DFT results

| Crystal | Symmetry | System | Functional | Calculated band gap [eV] |
|---|---|---|---|---|
| MgLa₂PtO₆ | P2₁/c, monoclinic | - | DFT-PBEsol | 2.18 |
| Au₂Cu₈Si | C2/m, monoclinic | (100) slab, t_film = 12.7 Å | HISS | 0.00 |
| Y2C | - | (10-11) film, about 9 Å thick, with Sc for the outermost Y | DFT-HSE06 | 0.00 |
| K2NaNbSe4 | - | (100) film, about 12 Å thick (on the ordered crystal's own axes), with S for the outermost Se | HISS+SOC | 2.90 |
| Ta3VN4 | P-6m2 | (11-20) surface, 4.3 Å film | r2SCAN+D3(BJ) | 0.00 |
| La2NiGaSi2 | Imm2 | (010) surface, 8.4 Å film | DFT-r2SCAN | 0.00 |
| MoCoNi₂Si₅ | I4̄m2, tetragonal | (100) slab, t_film = 3.8 Å | HISS | 0.00 |
| W₂Al | P3̄m1, trigonal | (112̄0) slab, t_film = 8.9 Å | DFT-HSE06 | 0.00 |